Computed values

crystal  symmetry  case  method  remark  highest phonon wavenumber at q = 0 (without LO–TO splitting) [cm⁻¹]
Ca2IrAgC  P4/mmm  -  HSE06  without LO-TO splitting  787
Ca6PtAg  Amm2  +0.75% uniaxial strain along [010]  PBEsol  without LO-TO splitting  197